Computed values

Crystal & System & Theory & Remark & Result \\
\hline
Ru on W's site beside an adatom of H in free-standing monolayer 2H-WSe2 & - & rev-vdW-DF2 & the same atoms are lower as another defect; not checked against measurements & formation energy when neutral (from hcp Ru, H2 gas and bcc W) 2.64 eV \\
silicon & Bi–vacancy pair (VSi–BiSi), most favourable atomic arrangement for each defect charge & DFT-r2SCAN & the spin is unsure & (0/−) charge transition level above the VBM 0.56 eV; pressure dependence of the (0/-1) level above EV, d(ET − EV)/dP -17 meV/GPa; linear pressure coefficient of E_CBM − ε(0/-1) 0 meV/GPa \\
Sn_i in amorphous Ti38B25N37 & largest interstitial voids as initial sites, relaxed, arithmetic mean over sites & PBEsol on r2SCAN geometries & the same calculation in r2SCAN missed its lab check; a learned potential made the glass; other atoms move most in some hops; a lower path may be missing; single hops understate the barrier to diffusion & Em of the easiest single hop 2.12 eV; E_sol(TS) of the lowest-barrier hop, ref. bulk Sn 3.45 eV \\
oxygen interstitial near the heterointerface of an amorphous Al2O3 film on amorphous InGaZn4O7 & 6.7 Å deep into amorphous InGaZn4O7 (interface 1), Q = +2 bonded to 2 O, Q = -2 bonded to 1 Ga + 1 In + 2 Zn & TASK & one site in one model; a metastable level in HSE06; the glass itself may hold the carrier; the same calculation in HSE06 missed its lab check & thermodynamic charge-state transition energy (+1/0) measured from the valence band top of amorphous InGaZn4O7 0.11 eV; thermodynamic charge-state transition energy (0/-1) measured from the valence band top of amorphous InGaZn4O7 0.55 eV; thermodynamic charge-state transition energy (-1/-2) measured from the valence band top of amorphous InGaZn4O7 0.39 eV \\